DFT results

Crystal & Symmetry & Case & Method & Remark & Common logarithm of the vacancy content per matrix atom that puts half of the Ar in Ar–vacancy complexes at 100 °C & Common logarithm of the vacancy content per matrix atom that puts half of the Ar in Ar–vacancy complexes at 400 °C & Common logarithm of the vacancy content per matrix atom that puts half of the Ar in Ar–vacancy complexes at 800 °C \\
\hline
TaN & P$\bar{6}$2m & argon trapped by the tantalum vacancy, the lowest of the inequivalent Ta sites & RPBE on rescaled r2SCAN geometries & not checked against measurements; the small cell strains the interstitial, raising its energy; includes the vacancy's move to another kind of site & -93.4 & -52.1 & -33.0 \\